Compound; Case; Functional; Remark; d(O–C) [Å]; d(O–Hf) [Å]; H-to-acceptor distance in the hydrogen bond received from oxygen [Å]; z coordinate relative to the highest non-hydrogen atom of the slab without adsorbate [Å]
amorphous SiO2 with a surface OH density of 4.1 nm⁻²; "O atom (in a molecule with no bond to the surface; bonded to C and Hf; accepting an H bond from O) of intact adsorbed Hf(MeCp)2Me(OMe), surface concentration Γ = 0.69 nm⁻²"; r2SCAN+rVV10; "one small patch, and a learned potential made the glass; the surface is metastable, as it has a lower form"; 1.42; 2.01; 1.57; 1.2